First-principles data

compound & symmetry & case & functional & remark & result & measured \\
\hline
Hf2Zr2NbS10 & P-3m1 & neutral Nb interstitial, 45-atom cell & SG4 & - & density of states within about 0.4 eV of the Fermi energy 0.368 states/eV per atom & - \\
Ca$_{2}$NH & Fd-3m & - & PBEsol & - & calculated lowest direct bandgap 1.699 eV & - \\
CdSnSCl2 & Cmcm & sheet, 1 layer & r2SCAN+rVV10 & - & calculated band gap 3.40 eV & bulk CdSnSCl2 (orthorhombic): band gap 2.87 eV \\
Ba4MgIn & P4/mmm & - & PBEsol & doubtful & density of states within about 0.2 eV of the Fermi energy 0.856 states/eV per atom & - \\